Simulation summary

When the reaction Cl* + H* → HCl(g) (recombinative desorption) at two bonded surface atoms (Al-Cl and As-H) on otherwise clean AlAs(110) (1.36 nm² cell) is calculated with HSE06-D3(BJ)//r2SCAN+rVV10 (remark: r2SCAN+rVV10 missed its lab check on barriers), the activation barrier is 1.57 eV, the reverse barrier (from the adsorbed products) is 0.21 eV and the overall barrier (largest rise from any state to a later one, desorption included) is 1.83 eV.
We ran HSE06-D3(BJ)//r2SCAN+rVV10 on the reaction InMe3 → InMe2* + Me* (dissociative adsorption) on bare monoclinic ZrO2(-111) (periodic cell with a 1.33 nm² cross section) (remark: r2SCAN+rVV10 missed its lab check on barriers; the saddle may be that of another motion) and found that its activation barrier (from the adsorbed state) is 0.31 eV, its transition-state energy (relative to the separated reactants) is -1.31 eV and its reverse barrier is 0.13 eV.
We ran r2SCAN+rVV10 on the etch step (*N)2(*NH)SiF + HF(g) → (*N)(*NH)SiF2 + *NH (HF breaking the Si-N back bond (to *N)) on β-Si3N4(0001) at surface densities of 6.0 F nm⁻² and 6.0 NH nm⁻² (periodic slab with a lateral area of 1.50 nm²) (remark: this method missed its lab check on barriers) and found that its activation barrier (from the adsorbed state) is 1.07 eV and its transition-state energy (relative to the separated reactants) is 0.84 eV.
When the ligand transfer F* + SiHCl(CH3)2 → H* + SiFCl(CH3)2, which hands H to a top Al atom (originally bonded to 2 O and 2 F) on fluorine-passivated α-Al2O3(0001) with 10.2 fluorine atoms per nm² (lateral cell area of 1.37 nm²) is calculated with rev-vdW-DF2//r2SCAN+rVV10 (remark: r2SCAN+rVV10 missed its lab check on barriers; the starting site has a lower form), the activation barrier (from the adsorbed state) is 0.70 eV, the transition-state energy (relative to the separated reactants) is 0.32 eV and the reverse barrier (from the adsorbed products) is 0.50 eV.
We ran rev-vdW-DF2//r2SCAN+rVV10 on the reaction AlCl3(g) → AlCl2* + Cl* (dissociative adsorption; AlCl2 goes to the N atom and Cl to the Al atom) at two bonded surface atoms (bare Al and bare N) on clean AlN(11-20) slab (periodic cell with a 1.07 nm² cross section) (remark: r2SCAN+rVV10 missed its lab check on barriers) and found that its activation barrier (from the adsorbed state) is 2.71 eV, its transition-state energy (relative to the separated reactants) is -0.84 eV and its reverse barrier (from an intermediate) is 2.64 eV.
When the reaction O-AlMe2* + iPrOH → O-AlMe(OiPr)* + CH4 (co-reactant's ligand exchange; following O-H* + AlMe3 → O-AlMe2* + CH4; the grafted Al is bonded to one O and one OH of the surface) on α-cristobalite SiO2(101) slab with 4.9 single Si–OH groups per square nanometer of surface (periodic cell with a 1.63 nm² cross section) is calculated with rev-vdW-DF2//r2SCAN+rVV10 (remark: r2SCAN+rVV10 missed its lab check on barriers), the activation barrier (from the adsorbed state) is 0.82 eV, the transition-state energy (relative to the separated reactants) is -0.25 eV and the reverse barrier (from the adsorbed products) is 1.10 eV.
We ran rev-vdW-DF2//r2SCAN+rVV10 on the reaction O-H* + InMe3 → O-InMe2* + CH4 (first ligand exchange) on hydroxylated h-La2O3(0001) with 10.0 OH/nm² (1.20 nm² slab cell) (remark: r2SCAN+rVV10 missed its lab check on barriers) and found that its activation barrier (from the adsorbed state) is 0.75 eV and its transition-state energy (relative to the separated reactants) is -0.55 eV.
When the reaction O-Hf(NEtMe)3* + H2O → O-Hf(NEtMe)2(OH)* + HNEtMe (co-reactant's ligand exchange; following O-H* + Hf(NEtMe)4 → O-Hf(NEtMe)3* + HNEtMe; the grafted Hf is bonded to two O of the surface) on amorphous InGaZnO4 with 6.9 OH per nm² (1.16 nm² cell) is calculated with rev-vdW-DF2//r2SCAN+rVV10 (remark: r2SCAN+rVV10 missed its lab check on barriers; one patch of a glass that a learned potential made; the reference surface relaxed to a lower form), the activation barrier (from the adsorbed state) is 0.56 eV, the transition-state energy (relative to the separated reactants) is -0.29 eV, the reverse barrier (from the adsorbed products) is 0.87 eV and the overall barrier (largest rise from any state to a later one, desorption included) is 0.86 eV.